Calculations on wolframite-type GaTaO4 in P2/c with MACE-MPA-0 (machine-learned potential) yield an energy of formation of -2.60 eV/atom.